Computed values

formula	functional	remark	result
a single Cu adatom at a B step (with a triangular microfacet), with Bi in every second site of its edge, of Cu(111)	RPBE	the same calculation in r2SCAN+rVV10 missed its lab check on barriers; the adatom is metastable, as it's lower once it enters or rearranges the surface; it may sink or react before it hops; the added element's arrangement is assumed	diffusion barrier for hops on the terrace above the step 0.066 eV; E_hop for descent over the step (from the upper edge) 0.928 eV; ΔEES for the hopping mechanism, ETS(descent) − ETS(terrace) 0.862 eV; step-descent barrier by exchange, from the upper step edge 0.224 eV; ES barrier for descent by exchange, E_saddle(step) − E_saddle(terrace) 0.158 eV
one adsorbed Rh atom at a B-type step (triangular microfacet) of Rh(111) with an alternating Rh–Ti step edge	r2SCAN+rVV10	this method missed its lab check on barriers; the adatom is metastable, as it's lower once it enters or rearranges the surface; the slab's magnetism may be an artefact; the added element's arrangement is assumed	diffusion barrier for hops on the terrace above the step 0.180 eV; hopping activation energy along the base of the step 0.577 eV; E_hop for descent over the step (from the upper edge) 0.727 eV; ΔEES for the hopping mechanism, ETS(descent) − ETS(terrace) 0.096 eV; step-descent barrier by exchange, from the upper step edge 0.019 eV; ES barrier for descent by exchange, E_saddle(step) − E_saddle(terrace) -0.612 eV
a single Rh adatom at a close-packed step of Ir(100)	RPBE	the same calculation in r2SCAN+rVV10 missed its lab check on barriers	diffusion barrier for hops on the terrace above the step 0.913 eV; hopping activation energy along the base of the step 0.816 eV; E_hop for descent over the step (from the upper edge) 1.207 eV; ΔEES for the hopping mechanism, ETS(descent) − ETS(terrace) 0.256 eV; step-descent barrier by exchange, from the upper step edge 1.438 eV; ES barrier for descent by exchange, E_saddle(step) − E_saddle(terrace) 0.487 eV
a single Pt adatom at an A step (with a square microfacet) of Pt(111)	RPBE	the same calculation in r2SCAN+rVV10 missed its lab check on barriers	diffusion barrier for hops on the terrace above the step 0.264 eV; hopping activation energy along the base of the step 0.786 eV; E_hop for descent over the step (from the upper edge) 0.355 eV; ΔEES for the hopping mechanism, ETS(descent) − ETS(terrace) -0.166 eV; step-descent barrier by exchange, from the upper step edge 0.312 eV; ES barrier for descent by exchange, E_saddle(step) − E_saddle(terrace) -0.208 eV
one adsorbed Ru atom at an A-type step (square, {100}-like step face) on Ru(0001)	r2SCAN+rVV10	this method missed its lab check on barriers; the program warned about an electronic state; the slab's magnetism may be an artefact	diffusion barrier for hops on the terrace above the step 0.496 eV; ΔEES for the hopping mechanism, ETS(descent) − ETS(terrace) 0.573 eV; ES barrier for descent by exchange, E_saddle(step) − E_saddle(terrace) 0.113 eV
stepped Al(100) surface with a single Cu adatom at a close-packed step	DFT-PBEsol	the same calculation in r2SCAN+rVV10 missed its lab check on barriers	diffusion barrier for hops on the terrace above the step 1.021 eV; hopping activation energy along the base of the step 0.626 eV; E_hop for descent over the step (from the upper edge) 1.171 eV; ΔEES for the hopping mechanism, ETS(descent) − ETS(terrace) 0.140 eV; step-descent barrier by exchange, from the upper step edge 0.569 eV; ES barrier for descent by exchange, E_saddle(step) − E_saddle(terrace) -0.463 eV
single Ni adatom at a B-type step on Ni(111)	RPBE	the same calculation in r2SCAN+rVV10 missed its lab check on barriers	diffusion barrier for hops on the terrace above the step 0.105 eV; hopping activation energy along the base of the step 0.362 eV; E_hop for descent over the step (from the upper edge) 0.649 eV; ΔEES for the hopping mechanism, ETS(descent) − ETS(terrace) 0.535 eV; step-descent barrier by exchange, from the upper step edge 0.269 eV; ES barrier for descent by exchange, E_saddle(step) − E_saddle(terrace) 0.155 eV